First-principles data

compound & space group & case & functional & result \\
\hline
Ti$_{4}$Ir$_{3}$ & I4/mmm & start: r²SCAN & G0W0 from r²SCAN & G0W0 quasiparticle lifetime of electrons 2 eV above the Fermi level 2.86 fs; electron inelastic mean free path λ at 2 eV in the G0W0 approximation 0.9 nm; hot-hole lifetime at 2 eV (G0W0) 7.6 fs; inelastic mean free path (IMFP) of 2 eV holes from G₀W₀ 3.3 nm; electron inelastic mean free path λ at 5 eV in the G0W0 approximation 0.7 nm \\
Sr2Si3 & Cmcm & - & G0W0 from r²SCAN & G0W0 quasiparticle lifetime of electrons 2 eV above the Fermi level 4.2 fs; electron inelastic mean free path λ at 2 eV in the G0W0 approximation 2.5 nm; electron inelastic mean free path λ at 5 eV in the G0W0 approximation 0.76 nm; hot-hole lifetime at 2 eV (G0W0) 5.7 fs; inelastic mean free path (IMFP) of 2 eV holes from G₀W₀ 1.6 nm \\
CaZnGa$_{4}$ & Cmcm & start: r²SCAN & G0W0 from r²SCAN & G0W0 quasiparticle lifetime of electrons 2 eV above the Fermi level 13.6 fs; electron inelastic mean free path λ at 2 eV in the G0W0 approximation 8.4 nm; hot-hole lifetime at 2 eV (G0W0) 11.9 fs; inelastic mean free path (IMFP) of 2 eV holes from G₀W₀ 8.6 nm; electron inelastic mean free path λ at 5 eV in the G0W0 approximation 1.1 nm \\
Ti$_{2}$ZnIn & P4/mmm & - & G0W0 from r²SCAN & G0W0 quasiparticle lifetime of electrons 2 eV above the Fermi level 5.1 fs; electron inelastic mean free path λ at 2 eV in the G0W0 approximation 1.2 nm; electron inelastic mean free path λ at 5 eV in the G0W0 approximation 0.7 nm; hot-hole lifetime at 2 eV (G0W0) 5.6 fs; inelastic mean free path (IMFP) of 2 eV holes from G₀W₀ 2.2 nm \\
Ti$_{3}$CN$_{2}$ & Immm & - & G0W0 from r²SCAN & G0W0 quasiparticle lifetime of electrons 2 eV above the Fermi level 3.8 fs; electron inelastic mean free path λ at 2 eV in the G0W0 approximation 1.1 nm; electron inelastic mean free path λ at 5 eV in the G0W0 approximation 0.5 nm; hot-hole lifetime at 2 eV (G0W0) 11.7 fs; inelastic mean free path (IMFP) of 2 eV holes from G₀W₀ 6.4 nm \\
C15 NaPt$_{2}$ & - & - & G0W0 from r²SCAN & G0W0 quasiparticle lifetime of electrons 2 eV above the Fermi level 7.1 fs; electron inelastic mean free path λ at 2 eV in the G0W0 approximation 6.2 nm; electron inelastic mean free path λ at 5 eV in the G0W0 approximation 1.76 nm; hot-hole lifetime at 2 eV (G0W0) 3.1 fs; inelastic mean free path (IMFP) of 2 eV holes from G₀W₀ 1.3 nm \\
MnP-type ruthenium monophosphide & - & - & G0W0 from r²SCAN & G0W0 quasiparticle lifetime of electrons 2 eV above the Fermi level 8.9 fs; electron inelastic mean free path λ at 2 eV in the G0W0 approximation 2.7 nm; electron inelastic mean free path λ at 5 eV in the G0W0 approximation 1.1 nm; hot-hole lifetime at 2 eV (G0W0) 4.7 fs; inelastic mean free path (IMFP) of 2 eV holes from G₀W₀ 1.2 nm \\
SrZr3N4 & R-3m & - & G0W0 from r²SCAN & G0W0 quasiparticle lifetime of electrons 2 eV above the Fermi level 5.3 fs; electron inelastic mean free path λ at 2 eV in the G0W0 approximation 3.4 nm; electron inelastic mean free path λ at 5 eV in the G0W0 approximation 0.81 nm; hot-hole lifetime at 2 eV (G0W0) 9.8 fs; inelastic mean free path (IMFP) of 2 eV holes from G₀W₀ 3.7 nm \\
V4SiN3 & Cmcm & start: r²SCAN & G0W0 from r²SCAN & G0W0 quasiparticle lifetime of electrons 2 eV above the Fermi level 2.52 fs; electron inelastic mean free path λ at 2 eV in the G0W0 approximation 0.3 nm; hot-hole lifetime at 2 eV (G0W0) 2.0 fs; inelastic mean free path (IMFP) of 2 eV holes from G₀W₀ 0.5 nm; electron inelastic mean free path λ at 5 eV in the G0W0 approximation 0.2 nm \\
ScGa & Pm$\bar{3}$m & - & G0W0 from r²SCAN & G0W0 quasiparticle lifetime of electrons 2 eV above the Fermi level 3.15 fs; electron inelastic mean free path λ at 2 eV in the G0W0 approximation 1.2 nm; electron inelastic mean free path λ at 5 eV in the G0W0 approximation 0.5 nm; hot-hole lifetime at 2 eV (G0W0) 6.3 fs; inelastic mean free path (IMFP) of 2 eV holes from G₀W₀ 4.6 nm \\
Sc$_{5}$SbSe$_{4}$ & Immm & - & G0W0 from r²SCAN & G0W0 quasiparticle lifetime of electrons 2 eV above the Fermi level 1.8 fs; electron inelastic mean free path λ at 2 eV in the G0W0 approximation 0.39 nm; electron inelastic mean free path λ at 5 eV in the G0W0 approximation 0.4 nm; hot-hole lifetime at 2 eV (G0W0) 9.1 fs; inelastic mean free path (IMFP) of 2 eV holes from G₀W₀ 3.6 nm \\
ScTi & P$\bar{6}$m2 & - & G0W0 from r²SCAN & G0W0 quasiparticle lifetime of electrons 2 eV above the Fermi level 3.34 fs; electron inelastic mean free path λ at 2 eV in the G0W0 approximation 0.5 nm; electron inelastic mean free path λ at 5 eV in the G0W0 approximation 0.3 nm; hot-hole lifetime at 2 eV (G0W0) 1.6 fs; inelastic mean free path (IMFP) of 2 eV holes from G₀W₀ 0.6 nm \\
Sn$_{4}$As$_{3}$ & I$\bar{4}$3d & - & G0W0 from r²SCAN & G0W0 quasiparticle lifetime of electrons 2 eV above the Fermi level 11.1 fs; electron inelastic mean free path λ at 2 eV in the G0W0 approximation 5.6 nm; electron inelastic mean free path λ at 5 eV in the G0W0 approximation 1.05 nm; hot-hole lifetime at 2 eV (G0W0) 7.9 fs; inelastic mean free path (IMFP) of 2 eV holes from G₀W₀ 3.8 nm \\
ZrBi$_{2}$ & Pnnm & - & G0W0 from r²SCAN & G0W0 quasiparticle lifetime of electrons 2 eV above the Fermi level 8.8 fs; electron inelastic mean free path λ at 2 eV in the G0W0 approximation 1.7 nm; electron inelastic mean free path λ at 5 eV in the G0W0 approximation 0.4 nm; hot-hole lifetime at 2 eV (G0W0) 10.4 fs; inelastic mean free path (IMFP) of 2 eV holes from G₀W₀ 2.9 nm \\
Ir$_{2}$TiAl & I4/mmm & - & G0W0 from r²SCAN & G0W0 quasiparticle lifetime of electrons 2 eV above the Fermi level 6.9 fs; electron inelastic mean free path λ at 2 eV in the G0W0 approximation 1.9 nm; electron inelastic mean free path λ at 5 eV in the G0W0 approximation 1.2 nm; hot-hole lifetime at 2 eV (G0W0) 12.6 fs; inelastic mean free path (IMFP) of 2 eV holes from G₀W₀ 5.7 nm \\
Y$_{2}$TiNi$_{3}$ & R$\bar{3}$m & - & G0W0 from r²SCAN & G0W0 quasiparticle lifetime of electrons 2 eV above the Fermi level 3.6 fs; electron inelastic mean free path λ at 2 eV in the G0W0 approximation 0.9 nm; electron inelastic mean free path λ at 5 eV in the G0W0 approximation 0.5 nm; hot-hole lifetime at 2 eV (G0W0) 5.4 fs; inelastic mean free path (IMFP) of 2 eV holes from G₀W₀ 0.8 nm \\
Cu3Au-type LiAu$_{3}$ & - & - & G0W0 from r²SCAN & G0W0 quasiparticle lifetime of electrons 2 eV above the Fermi level 11.9 fs; electron inelastic mean free path λ at 2 eV in the G0W0 approximation 17.3 nm; electron inelastic mean free path λ at 5 eV in the G0W0 approximation 3.7 nm; hot-hole lifetime at 2 eV (G0W0) 21.6 fs; inelastic mean free path (IMFP) of 2 eV holes from G₀W₀ 9.0 nm \\
Ti3NiZn2 & P4mm & - & G0W0 from r²SCAN & G0W0 quasiparticle lifetime of electrons 2 eV above the Fermi level 3.25 fs; electron inelastic mean free path λ at 2 eV in the G0W0 approximation 0.7 nm; electron inelastic mean free path λ at 5 eV in the G0W0 approximation 0.4 nm; hot-hole lifetime at 2 eV (G0W0) 5.8 fs; inelastic mean free path (IMFP) of 2 eV holes from G₀W₀ 0.7 nm \\
HfTiIr$_{6}$ & P4/mmm & - & G0W0 from r²SCAN & G0W0 quasiparticle lifetime of electrons 2 eV above the Fermi level 16.0 fs; electron inelastic mean free path λ at 2 eV in the G0W0 approximation 3.5 nm; electron inelastic mean free path λ at 5 eV in the G0W0 approximation 1.2 nm; hot-hole lifetime at 2 eV (G0W0) 5.1 fs; inelastic mean free path (IMFP) of 2 eV holes from G₀W₀ 1.8 nm \\
W$_{3}$Mo & Fm$\bar{3}$m & - & G0W0 from r²SCAN & G0W0 quasiparticle lifetime of electrons 2 eV above the Fermi level 14.8 fs; electron inelastic mean free path λ at 2 eV in the G0W0 approximation 8.7 nm; electron inelastic mean free path λ at 5 eV in the G0W0 approximation 1.9 nm; hot-hole lifetime at 2 eV (G0W0) 17.2 fs; inelastic mean free path (IMFP) of 2 eV holes from G₀W₀ 9.4 nm \\
WRh$_{2}$Zn & Fm$\bar{3}$m & - & G0W0 from r²SCAN & G0W0 quasiparticle lifetime of electrons 2 eV above the Fermi level 2.38 fs; electron inelastic mean free path λ at 2 eV in the G0W0 approximation 1.5 nm; electron inelastic mean free path λ at 5 eV in the G0W0 approximation 1.6 nm; hot-hole lifetime at 2 eV (G0W0) 7.0 fs; inelastic mean free path (IMFP) of 2 eV holes from G₀W₀ 2.3 nm \\
MoSn$_{2}$ & P6$_{2}$22 & - & G0W0 from r²SCAN & G0W0 quasiparticle lifetime of electrons 2 eV above the Fermi level 8.4 fs; electron inelastic mean free path λ at 2 eV in the G0W0 approximation 1.7 nm; electron inelastic mean free path λ at 5 eV in the G0W0 approximation 0.8 nm; hot-hole lifetime at 2 eV (G0W0) 6.5 fs; inelastic mean free path (IMFP) of 2 eV holes from G₀W₀ 1.4 nm \\
Sc$_{3}$Te$_{2}$S$_{2}$ & C2/m & - & G0W0 from r²SCAN & G0W0 quasiparticle lifetime of electrons 2 eV above the Fermi level 2.2 fs; electron inelastic mean free path λ at 2 eV in the G0W0 approximation 0.4 nm; electron inelastic mean free path λ at 5 eV in the G0W0 approximation 0.7 nm; hot-hole lifetime at 2 eV (G0W0) 9.5 fs; inelastic mean free path (IMFP) of 2 eV holes from G₀W₀ 3.08 nm \\
Cr3Si-type triniobium aluminide & - & - & G0W0 from r²SCAN & G0W0 quasiparticle lifetime of electrons 2 eV above the Fermi level 6.1 fs; electron inelastic mean free path λ at 2 eV in the G0W0 approximation 3.7 nm; electron inelastic mean free path λ at 5 eV in the G0W0 approximation 0.5 nm; hot-hole lifetime at 2 eV (G0W0) 3.8 fs; inelastic mean free path (IMFP) of 2 eV holes from G₀W₀ 0.9 nm \\
MoAl$_{4}$ & Cm & - & G0W0 from r²SCAN & G0W0 quasiparticle lifetime of electrons 2 eV above the Fermi level 10.6 fs; electron inelastic mean free path λ at 2 eV in the G0W0 approximation 2.88 nm; electron inelastic mean free path λ at 5 eV in the G0W0 approximation 1.1 nm; hot-hole lifetime at 2 eV (G0W0) 5.6 fs; inelastic mean free path (IMFP) of 2 eV holes from G₀W₀ 1.4 nm \\
Co$_{2}$Ga$_{3}$ & P$\bar{3}$m1 & - & G0W0 from r²SCAN & G0W0 quasiparticle lifetime of electrons 2 eV above the Fermi level 5.0 fs; electron inelastic mean free path λ at 2 eV in the G0W0 approximation 3.6 nm; electron inelastic mean free path λ at 5 eV in the G0W0 approximation 2.35 nm; hot-hole lifetime at 2 eV (G0W0) 1.8 fs; inelastic mean free path (IMFP) of 2 eV holes from G₀W₀ 0.3 nm \\
L12 TiIr$_{3}$ & - & - & G0W0 from r²SCAN & G0W0 quasiparticle lifetime of electrons 2 eV above the Fermi level 17.1 fs; electron inelastic mean free path λ at 2 eV in the G0W0 approximation 5.0 nm; electron inelastic mean free path λ at 5 eV in the G0W0 approximation 1.3 nm; hot-hole lifetime at 2 eV (G0W0) 5.6 fs; inelastic mean free path (IMFP) of 2 eV holes from G₀W₀ 2.1 nm \\
Ni$_{4}$SnGe$_{3}$ & Imm2 & - & G0W0 from r²SCAN & G0W0 quasiparticle lifetime of electrons 2 eV above the Fermi level 9.9 fs; electron inelastic mean free path λ at 2 eV in the G0W0 approximation 8.2 nm; electron inelastic mean free path λ at 5 eV in the G0W0 approximation 1.87 nm; hot-hole lifetime at 2 eV (G0W0) 5.8 fs; inelastic mean free path (IMFP) of 2 eV holes from G₀W₀ 0.6 nm \\
Cr2B3 & Cmcm & - & G0W0 from r²SCAN & G0W0 quasiparticle lifetime of electrons 2 eV above the Fermi level 3.7 fs; electron inelastic mean free path λ at 2 eV in the G0W0 approximation 0.6 nm; electron inelastic mean free path λ at 5 eV in the G0W0 approximation 0.4 nm; hot-hole lifetime at 2 eV (G0W0) 4.1 fs; inelastic mean free path (IMFP) of 2 eV holes from G₀W₀ 1.0 nm \\
D022-TiGa$_{3}$ & I4/mmm & - & G0W0 from r²SCAN & G0W0 quasiparticle lifetime of electrons 2 eV above the Fermi level 8.1 fs; electron inelastic mean free path λ at 2 eV in the G0W0 approximation 2.6 nm; electron inelastic mean free path λ at 5 eV in the G0W0 approximation 1.4 nm; hot-hole lifetime at 2 eV (G0W0) 7.3 fs; inelastic mean free path (IMFP) of 2 eV holes from G₀W₀ 6.0 nm \\
HfZrN & Cmmm & start: r²SCAN & G0W0 from r²SCAN & G0W0 quasiparticle lifetime of electrons 2 eV above the Fermi level 5.9 fs; electron inelastic mean free path λ at 2 eV in the G0W0 approximation 2.1 nm; hot-hole lifetime at 2 eV (G0W0) 3.1 fs; inelastic mean free path (IMFP) of 2 eV holes from G₀W₀ 0.8 nm; electron inelastic mean free path λ at 5 eV in the G0W0 approximation 0.7 nm \\
CaAg$_{2}$Al & Pnma & - & G0W0 from r²SCAN & G0W0 quasiparticle lifetime of electrons 2 eV above the Fermi level 6.7 fs; electron inelastic mean free path λ at 2 eV in the G0W0 approximation 2.6 nm; electron inelastic mean free path λ at 5 eV in the G0W0 approximation 0.4 nm; hot-hole lifetime at 2 eV (G0W0) 4.3 fs; inelastic mean free path (IMFP) of 2 eV holes from G₀W₀ 2.9 nm \\